Computed values

HgBiAs in R3m, (112̄0)-oriented surface, 10.0 Å thin film
functional: HSE12s+SOC
theoretical E_gap: 0.56 eV